Task: estimate the HSE06@PBE result for dolomite-type SrB2SnO6 (R-3).
Answer: calculated largest energy gap near the Fermi level 5.766 eV and calculated HOMO-LUMO energy gap ΔE<sub>HL</sub> 5.766 eV

Task: estimate the r²SCAN result for a neutral Ni vacancy (14-fold site) in Ni6TlAlN2 (P4/mmm) (40-atom cell, from the pure elements) (remark: doubtful: it includes the strain energy of another functional's geometry).
Answer: formation enthalpy 0.62 eV

Q: What does PET-MAD-S 1.6+D3(BJ) (machine-learned potential) give for a neutral H interstitial in In2GaAs3 (P3m1) (24-atom cell, from the pure elements)?
A: The formation enthalpy is 0.91 eV.

Task: estimate the PBE result for the (001) surface of MoCrSiGe (P21) (9.7 Å film).
Answer: density of states within about 0.2 eV of the Fermi energy 0.684 states/eV per atom, electron spin polarization in an energy window around E<sub>F</sub> 16.15 % and largest single-site spin moment (m<sub>max</sub>) 1.845 μB

Task: estimate the PBEsol result for a (0001) slab of intermetallic CoNi<sub>2</sub> (P-3m1) (12.0 Å thick film).
Answer: vacuum work function 5.05 eV

Task: estimate the r2SCAN+rVV10 result for Ge-site Ga (site 2 of 2) in ordered Si<sub>0.5</sub>Ge<sub>2.5</sub>N<sub>4</sub> (I-4) (doped with 20% gallium).
Answer: net spin magnetisation per cell 1 μB and largest single-site spin moment (m<sub>max</sub>) 0.125 μB

Q: What does non-SCC DFTB+LJ (tight binding) give for a sheet of 3R-MoS2 (R3m) (3 layers)?
A: The calculated energy band gap is 1.88 eV.

Q: What does r²SCAN give for ordered BiSbS<sub>1.5</sub>Te<sub>1.5</sub> (Cm) (remark: doubtful: it includes the strain energy of another functional's geometry)?
A: The formation energy per atom is -0.21 eV per atom.

Task: estimate the PBEsol+U result for TiHf<sub>2</sub>SrBa<sub>2</sub>O<sub>9</sub> (Cmmm) (remark: doubtful).
Answer: reciprocal of the direction-averaged inverse hole effective mass 1.354 m0

Q: What does PBE+D3(BJ) give for a sheet of Sc2F3Br3 (R3) (2 layers)?
A: The mean nearest-neighbor separation is 2.284 Å, the out-of-plane distance between the outermost atoms is 8.266 Å and the mean interlayer spacing ⟨d⟩ is 5.643 Å.

Q: What does PW91 give for a neutral P vacancy defect in B<sub>6</sub>P (R-3m) (28-atom supercell, P-rich conditions) (remark: doubtful: it includes the strain energy of another functional's geometry)?
A: The formation enthalpy is 6.45 eV.

Task: estimate the PBEsol result for the (001) surface of ZnSnSb2 (P-4m2) (4.7 Å film) (remark: doubtful).
Answer: density of states within about 0.2 eV of the Fermi energy 0.307 states/eV per atom

Task: estimate the MACE-MPA-0 (machine-learned potential) result for the titanium chromium hydride TiCrH (Amm2).
Answer: cell volume per atom 9.9 Å³/atom

Task: estimate the mBJ result for a neutral Sc vacancy defect (site 1 of 2) in yttrium scandium nitride YSc<sub>2</sub>N<sub>3</sub> (C2/m) (24-atom simulation cell) (remark: doubtful).
Answer: net spin magnetisation per cell 3 μB

Experiment gives Pb (fcc, Fm-3m) a mean surface energy of 0.61 J/m² (value for 0 K).
Task: estimate the rev-vdW-DF2 result for a (10-10) slab of hcp Pb (9.0 Å thick film).
Answer: surface energy γ 0.49 J/m²

Task: estimate the SevenNet-l3i5 (machine-learned potential) result for Se-site Sb in cubic PdSe<sub>2</sub> (site fraction 1/16).
Answer: ΔE<sub>sub</sub> -0.33 eV

Experimentally, C (graphene, P6/mmm) has an electron affinity of 4.6 eV (monolayer).
Q: What does rev-vdW-DF2 give for a 2D slab of C (R-3m) (5-layer)?
A: The electron affinity is 4.46 eV.

Task: estimate the r²SCAN result for ordered Ta<sub>0.5</sub>Nb<sub>0.5</sub>Se<sub>4</sub> (P422) (remark: doubtful: it includes the strain energy of another functional's geometry).
Answer: mixing energy relative to TaSe<sub>4</sub> and NbSe<sub>4</sub> in the P4/mcc structure -0.807 meV atom⁻¹

Q: What does HSE03 give for BaSrTiSnO6 (F-43m) (remark: doubtful: it includes the strain energy of another functional's geometry)?
A: The mixing energy relative to Ba<sub>2</sub>TiSnO<sub>6</sub> and Sr<sub>2</sub>TiSnO<sub>6</sub> in the Fm-3m structure is 4.994 meV atom⁻¹.

Q: What does r²SCAN give for a neutral Al vacancy defect (site 2 of 3) in ordered In<sub>0.5</sub>Al<sub>1.5</sub>O<sub>3</sub> (R3) (relative to the pure elements, supercell of 40 atoms)?
A: The formation enthalpy is 12.96 eV.

Task: estimate the PBE result for a (10-10) slab of intermetallic Na<sub>2</sub>Pt (P6<sub>3</sub>/mmc) (12.7 Å thick film).
Answer: vacuum work function 2.20 eV

Task: estimate the r²SCAN result for Si-site In in lithium silicide Li<sub>2</sub>Si (R-3m) (site fraction 1/8).
Answer: cell length a 4.381 Å, lattice parameter c 18.76 Å, avg. dopant–NN distance 2.500 Å and lattice volume change on a per-atom basis 3.694 %

Q: What does revTPSS give for a 2D slab of zirconium tin selenide ZrSn<sub>3</sub>Se<sub>8</sub> (P-3m1) (2-layer)?
A: The electron affinity is 5.78 eV.

Q: What does B3LYP give for the indium gallium aluminum nitride In<sub>2</sub>Ga<sub>3</sub>AlN<sub>6</sub> (P3m1)?
A: The calculated largest energy gap near the Fermi level is 2.154 eV and the calculated HOMO-LUMO energy gap ΔE<sub>HL</sub> is 2.154 eV.

Task: estimate the PBE+D3(BJ) result for a 2D slab of zinc selenide ZnSe (P4/nmm) (layer count 1).
Answer: energy of cleavage 0.38 J/m²

Task: estimate the SevenNet-l3i5 (machine-learned potential) result for intermetallic YNi<sub>2</sub>Rh<sub>3</sub> (Cmmm).
Answer: bulk modulus 173 GPa

Q: What does r²SCAN give for In-site Pb (next to 1 As and 3 P) in In<sub>6</sub>SbAs<sub>2</sub>P<sub>3</sub> (P31m) (doped with 5.56% lead)?
A: The calculated HOMO-LUMO energy gap ΔE<sub>HL</sub> is 0.000 eV.

Q: What does PBEsol give for a slab cut parallel to the (100) plane of manganese cobalt fluoride MnCoF<sub>4</sub> (thickness ≈ 10 Å, indexed as {110} in the underlying tetragonal cell, Cl substituted for the outermost F)?
A: The mean nearest-neighbor separation is 2.075 Å, the out-of-plane distance between the outermost atoms is 10.28 Å and the substituent–host NN distance in the slab is 2.354 Å.

Q: What does PBE give for Ge-site Sb in Pt<sub>3</sub>GeSi (Cmcm) (site fraction 1/6)?
A: The ΔE<sub>sub</sub> is 0.60 eV.

Q: What does BLYP give for In substituting for Zn (next to 1 S and 3 Se) in Zn2SSe (P3m1) (1 in 18) (remark: doubtful)?
A: The net spin magnetisation per cell is 0.500 μB and the largest single-site spin moment (m<sub>max</sub>) is 0.142 μB.

Task: estimate the PBE result for P-site C in titanium silver zinc phosphide TiAgZn<sub>3</sub>P<sub>4</sub> (P-43m) (site fraction 1/16) (remark: doubtful: the average over energy may be far from the value at the Fermi level itself, and can even change the other way).
Answer: density of states within about 0.4 eV of the Fermi energy 0.422 states/eV per atom

Q: What does PBEsol give for a neutral Sn vacancy in half-Heusler MgAuSn (F-43m) (24-atom cell, from the pure elements)?
A: The formation enthalpy is 1.94 eV.